When Nb2AuSe4 in P3m1, #156 is calculated with r²SCAN+rVV10, the number of electrons in occupied 5d states per Au atom is 9.7, the normalized first moment of the occupied Au 5d projected density of states about E_F is -3.83 eV, the number of electrons in occupied 4d states per Nb atom is 4.2, the normalized first moment of the occupied Nb 4d projected density of states about E_F is -2.65 eV, the number of electrons in occupied 4p states per Se atom is 4.3 and the normalized first moment of the occupied Se 4p projected density of states about E_F is -3.47 eV.

We ran r²SCAN+rVV10 on Sr(XeF2)3(PF6)2 in C2/m and found that its effective mass of electrons at an angle of 8° to the crystallographic a axis is 2.7 m0, its electron m* (∥ b) is 4.8 m0 and its m_e* at 8° from the ab-plane normal is 5.3 m0.

We ran DFT (r2SCAN) on Mg2MnNbN4 in P2/m and found that its 44 component of the elastic stiffness tensor in Voigt notation is 80.8 GPa, its 55 component of the elastic stiffness tensor in Voigt notation is 124 GPa, its 66 component of the elastic stiffness tensor in Voigt notation is 76.8 GPa, its 15 component of the elastic stiffness tensor in Voigt notation is -4.9 GPa, its 25 component of the elastic stiffness tensor in Voigt notation is -33.2 GPa and its 35 component of the elastic stiffness tensor in Voigt notation is -18.3 GPa.

When InZr3S in C2/m, #12 is calculated with DFT (r2SCAN), the plasma frequency ω_p is 3.09 eV, the square root of the mean-square Fermi velocity is 4.02 ×10⁵ m/s, the electrical resistivity times electron MFP is 21.6 ×10⁻¹⁶ Ω m², the smallest principal plasma frequency is 1.75 eV, the largest principal plasma frequency is 4.44 eV and the resistivity × MFP along the best axis is 10.3 ×10⁻¹⁶ Ω m².

We ran DFT (r2SCAN) on La2Ir4AlSn3 in P-4m2 and found that its average QTAIM atomic volume of La is 21.7 Å^3, its average QTAIM atomic volume of Ir is 26.3 Å^3, its average QTAIM atomic volume of Al is 8.2 Å^3 and its average QTAIM atomic volume of Sn is 18.6 Å^3.

When Si3O2Cl8 in Pnma is calculated with r²SCAN+rVV10, the E_above_hull is 12 meV/atom, the cohesion energy is 4.20 eV atom⁻¹ and the volumetric mass density is 2.04 g/cm³.

We ran DFT (r2SCAN) on SrYAl in Cmcm and found that its formation energy per atom is -0.24 eV atom⁻¹.

When Rb3(B12H12)Cl in R-3m is calculated with r²SCAN shifted to the HSE06 gap, the static refractive index n(0) is 1.74, the high-frequency dielectric constant ε_∞ is 3.04, the refractive index at 589 nm is 1.77, the birefringence in the long-wavelength limit is 0.005, the Δn at 589 nm is 0.005 and the Abbe number is 44.

When La5YN6 in C2/m is calculated with DFT (r2SCAN), the rigidity modulus is 75.6 GPa, the elastic modulus (E) is 191 GPa, the Poisson's ratio (μ) is 0.26, the volumetric mass density is 6.68 g/cm³, the hydrostatic bulk modulus is 135 GPa and the universal anisotropy factor A_U is 0.01.

We ran r²SCAN+rVV10 on Bi10Ba11 in I4/mmm, #139 and found that its average QTAIM atomic volume of Ba is 31.4 Å^3 and its average QTAIM atomic volume of Bi is 51.8 Å^3.

We ran DFT (r2SCAN) on Y6P3TeS2 in C2/m, #12 and found that its plasma frequency ω_p is 3.98 eV, its square root of the mean-square Fermi velocity is 6.59 ×10⁵ m/s, its electrical resistivity times electron MFP is 21.6 ×10⁻¹⁶ Ω m², its smallest principal plasma frequency is 3.32 eV, its largest principal plasma frequency is 4.43 eV and its resistivity × MFP along the best axis is 18.6 ×10⁻¹⁶ Ω m².

We ran r²SCAN+rVV10 on C16H8F6 in C2/c, #15 and found that its electron density-of-states effective mass is 3.1 m0, its effective density of states in the conduction band at 300 K is 1.4e+20 cm⁻³, its energy offset of the second conduction band from the first is 0.06 eV, its m_h is 14 m0, its density-of-states mass m_d* for holes is 11 m0 and its N_V (300 K) is 8.6e+20 cm⁻³.

When SiICl2 in C2/m, #12 is calculated with r²SCAN+rVV10, the cell volume per atom is 34.3 Å^3/atom.

We ran DFT (r2SCAN) on MgBaSi in P4/nmm, #129 and found that its electric field gradient V_zz at Ba is 4.75 ×10²¹ V/m², its Ba-site field-gradient asymmetry parameter is 0.00, its abs(C_Q) for Ba is 27.1 MHz, its highest ν_NQR(Ba) is 13.6 MHz, its electric field gradient V_zz at Mg is 0.00 ×10²¹ V/m² and its electric field gradient V_zz at Si is 0.83 ×10²¹ V/m².

We ran DFT (r2SCAN) on Nb2ScGe2 in P4/mbm, #127 and found that its product of resistivity and electron mean free path along the least favourable axis is 73.8 ×10⁻¹⁶ Ω m².

We ran DFT (r2SCAN) on BiInGa2S6 in C2/c and found that its average QTAIM atomic volume of Bi is 21.8 Å^3, its average QTAIM atomic volume of In is 15.6 Å^3, its average QTAIM atomic volume of Ga is 12.9 Å^3 and its average QTAIM atomic volume of S is 28.3 Å^3.

When In2Au4MgLa in R-3m, #166 is calculated with DFT (r2SCAN), the color coordinate L* is 84, the color coordinate a* is 2, the colour coordinate b* is 3 and the CIELAB chroma is 3.

We ran DFT (r2SCAN) on tellurium dioxide in C2, #5 and found that its m_e* at 9° from the ab-plane normal is 0.36 m0, its effective mass of electrons at an angle of 9° to the crystallographic a axis is 2.8 m0 and its electron m* (∥ b) is 2.9 m0.

We ran r²SCAN+rVV10 on lead titanium oxide in C2/m, #12 and found that its electron effective mass is 5.80 m0.

We ran DFT (r2SCAN) on BiZr in Cmcm, #63 and found that its interband ε_2 averaged over 800–2500 nm is 27.

When InAu3Sb in Cmcm, #63 is calculated with DFT (r2SCAN), the imaginary dielectric function ε_2 (interband only) at 3 eV is 10 and the imaginary dielectric function ε_2 (interband only) at 5 eV is 5.1.

We ran GW (G0W0 from r²SCAN) on Zn2SnGeP4 in I-4 and found that its theoretical band-gap energy is 1.94 eV.

We ran DFT (r2SCAN) on neptunium diboride in P6/mmm, #191 and found that its 11 component of the elastic stiffness tensor in Voigt notation is 344 GPa, its 12 component of the elastic stiffness tensor in Voigt notation is 6.8 GPa, its 13 component of the elastic stiffness tensor in Voigt notation is 91.9 GPa, its 33 component of the elastic stiffness tensor in Voigt notation is 392 GPa and its 44 component of the elastic stiffness tensor in Voigt notation is 192 GPa.

We ran DFT (r2SCAN) on InAuZr2 in P4/mmm, #123 and found that its color coordinate L* is 73, its color coordinate a* is 1, its colour coordinate b* is 1 and its CIELAB chroma is 1.